Computed values

compound & symmetry & case & method & remark & net spin moment [Bohr magnetons per atom] \\
\hline
AlCuPtMn & F-43m & (110) surface plane, slab thickness = 10.6 Å & mBEEF & - & 1.06 \\
RuCeSiH & P4/nmm & - & HSE06 hybrid DFT & - & 0.25 \\
CoW & R-3m & (10-10) surface plane, slab thickness = 3.9 Å & DFT (PBEsol) & - & 0.25 \\
Ni3CoFe & I4mm & (110) surface plane, slab thickness = 6.9 Å & TM & - & 1.33 \\
VCs2Cl4Br2 & I4/mmm & (100) surface plane, slab thickness = 11.0 Å & DFT (PBEsol) & - & 0.11 \\
FePd3Cu & Cmcm & (001) surface, 3.9 Å film & HSE06 hybrid DFT & - & 0.92 \\
Sr2FeReO6 & I4/m & (100) surface, 11.0 Å film & DFT (PBEsol) & doubtful & 0.30 \\
MnPdSrGe2 & I-4m2 & (100) surface plane, slab thickness = 4.3 Å & LDA+SOC & - & 0.65 \\
iron(II) tantalate (FeTa2O6) & C2/m & (010) surface plane, slab thickness = 3.8 Å & DFT (PBEsol) & - & 0.44 \\
IrCr & P-6m2 & (11-20) surface plane, slab thickness = 4.0 Å & r2SCAN meta-GGA & doubtful: the cells may be in different spin or electronic states, so their differences needn't come from the stated change & 2.06 \\
Cs3Ho2YSe6 & C2/m & - & r2SCAN meta-GGA & not the ground state & 0.67 \\
Al5Co6Ge & Cmmm & - & DFT (PBEsol) & - & 0.11 \\